Task: estimate the a dielectric-dependent hybrid + SOC result for the interface of SrZrO3 with BaSn0.5Hf0.5O3, pseudomorphic on SrZrO3(001).
Answer: valence-band edge of SrZrO3 above that of BaSn0.5Hf0.5O3 0.0193 eV, computed bandgap of SrZrO3 5.93 eV and computed bandgap of BaSn0.5Hf0.5O3 6.64 eV

Q: What does r²SCAN+rVV10 with HSE06 band edges give for C2/m Ga2O3(100) on F-43m AlAs(110)?
A: The valence-band edge of Ga2O3 above that of AlAs is -3.03 eV and the conduction-band edge of Ga2O3 above that of AlAs is -0.845 eV.

Q: What does r²SCAN+rVV10 with HSE06 band edges give for Fm-3m ScB12(100) on I-4 ZnAl2Te4(100) (remark: this method failed a lab check: a barrier's change between two metals on one substrate)?
A: The Ec − EF at the interface is 1.44 eV and the EF − Ev at the interface is 0.756 eV.

Q: What does r²SCAN with hybrid band edges give for an a-Sc0.7Er0.3O1.5/4H-SiC stack (remark: a learned potential made the glass; this method failed a lab check: barrier for electrons; 4f levels left out)?
A: The conduction-band edge of Sc0.7Er0.3O1.5 above that of 4H-SiC is 0.369 eV.

Task: estimate the r²SCAN+rVV10 with HSE06 band edges result for tetragonal V3B2(100) on orthorhombic PdSe2(001) (remark: this method failed a lab check: a barrier's change between two metals on one substrate).
Answer: EF − Ev at the interface 0.0391 eV

Q: What does r²SCAN+rVV10 give for an orthorhombic Ni2Si(001)/cubic ZrO2(110) stack, coincidence cell 2 (remark: this method failed a lab check: work of separation)?
A: The work of separation W_sep is 1.60 J m⁻².

Task: estimate the r²SCAN+rVV10 with HSE06 band edges result for cubic RuAl(100) on B1 MgO(100), coincidence cell 2 (remark: this method failed a lab check: a barrier's change between two metals on one substrate).
Answer: Ec − EF at the interface 3.12 eV and EF − Ev at the interface 3.57 eV

Q: What does r²SCAN+rVV10 give for a Fe2P-type Pd2Si(11-21)/tetragonal Y2BiO2(101) stack?
A: The work of separation W_sep is 1.37 J m⁻², the minimum atom–atom distance between film and substrate is 1.74 Å and the contact potential difference (CPD) is 1.38 eV.